First-principles data

Mg7Pd2Ga2 [C2/m] by r2SCAN -> C44 42.4 GPa, C55 32.7 GPa, C66 47.2 GPa, C15 -5.4 GPa, C25 11.9 GPa, C35 0.8 GPa
CaTiSi2O7 [C2, #5] by r2SCAN -> C11 298 GPa, C12 99.5 GPa, C13 120 GPa, C22 222 GPa, C23 127 GPa, C33 257 GPa
BaAu [Pnma, #62] by r2SCAN -> C11 48.3 GPa, C12 33.2 GPa, C13 18.8 GPa, C22 49.5 GPa, C23 30.7 GPa, C33 48.4 GPa
Nb3TeI7 [P3m1] by r2SCAN+rVV10 -> C11 89.1 GPa, C12 23.3 GPa, C13 8.1 GPa, C33 32.5 GPa, C44 8.7 GPa, C14 1.6 GPa
MnZrS4 [P2/m, #10] by r2SCAN+rVV10 -> C44 10.3 GPa, C55 9.9 GPa, C66 50.5 GPa, C15 4.4 GPa, C25 -3.4 GPa, C35 0.6 GPa
Nb3VC2As2 [P3m1, #156] by r2SCAN -> C11 347 GPa, C12 119 GPa, C13 159 GPa, C33 365 GPa, C44 172 GPa, C14 6.3 GPa
FePd5Te [P4/mmm, #123] by r2SCAN -> C11 190 GPa, C12 113 GPa, C13 129 GPa, C33 190 GPa, C44 67.6 GPa, C66 60.7 GPa
C10H10Br4MnN2 [C2/c, #15] by r2SCAN+rVV10 -> C46 -0.3 GPa